[DFT (PBE)] YScN2 (P4/mmm), -0.8% uniaxial strain along [110]: unit cell dimension a = 3.337 angstrom, lattice parameter c = 4.727 angstrom, crystal density = 5.106 g/cm^3, mean distance to the closest neighbouring atom = 2.348 angstrom, shortest center-to-vertex distance in the Sc coordination polyhedron = 2.348 angstrom, d_max from Sc to its first coordination shell = 2.371 angstrom
[PET-OMat-S (machine-learned potential)] PbCdSeTe (No. 160) (remark: without LO-TO splitting): highest phonon wavenumber at q = 0 (without LO–TO splitting) = 125 cm^-1
[PW91] Li2TiWO6 (R3), at 6 GPa: cell volume per atom = 10 Å³/atom
[LDA+U] Li2BiNbO6 (lithium bismuth niobium oxide) (No. 225): theoretical band-gap energy = 1.1 eV
[HSE06@PBE] LiBiHf2O6 (lithium bismuth hafnium oxide) (No. 123): theoretical smallest direct gap = 3.978 eV
[DFT (PBEsol)] SiGe7 (No. 215) (remark: doubtful: the gap is so narrow that the bands may be crossed or inverted): theoretical smallest direct gap = 0.255 eV
[DFT (PBE)] CuCd2GaSe4 (copper cadmium gallium selenide) (No. 8): unit cell dimension a = 14.00 angstrom, unit-cell parameter b = 4.185 angstrom, lattice parameter c = 7.248 angstrom, crystal density = 5.347 g/cm^3, mean distance to the closest neighbouring atom = 2.508 angstrom, conventional-cell β = 99.63 °
[DFT (PBE)] Sc4In3N7 (scandium indium nitride) (No. 12), ε_[010] = +2%, uniaxial: unit cell dimension a = 10.24 angstrom, unit-cell parameter b = 4.690 angstrom, lattice parameter c = 7.229 angstrom, crystal density = 6.017 g/cm^3, mean distance to the closest neighbouring atom = 2.242 angstrom, shortest center-to-vertex distance in the N coordination polyhedron = 2.198 angstrom
[rigid-ion Morse (force field)] TiSiO4 (Cmmm): lowest q = 0 optical phonon frequency ν_opt (minus sign if imaginary) = 38.79 cm^-1
[HSE06+D4] In4Ga3As7 (indium gallium arsenide) (No. 160), -3% isotropic strain within the (0001) plane: theoretical smallest direct gap = 0.531 eV
[DFT (PBE)] In2GaAl3N6 (indium gallium aluminum nitride) (No. 159): cell volume per atom = 13 Å³/atom
[DFT (PBE)] Gd3SnC (gadolinium tin carbide) (No. 221): cell volume per atom = 24 Å³/atom
[WC] wurtzite GaSb: cell volume per atom = 29 Å³/atom
[PET-OMat-S (machine-learned potential)] SnGeTe2 (No. 123), +1% isotropic strain within the (001) plane: strain energy E_s = 2.162 meV atom⁻¹, average of the two in-plane principal stresses (tension taken as positive) = 1.121 GPa
[PBE+U] Gd3Ni4Si2P2 (Immm): cell volume per atom = 16 Å³/atom
[DFT (PBEsol)] Mg2PtAg intermetallic (No. 123), [100], [001] shear strain component = +1.8% (remark: doubtful): strain energy E_s = 1.223 meV atom⁻¹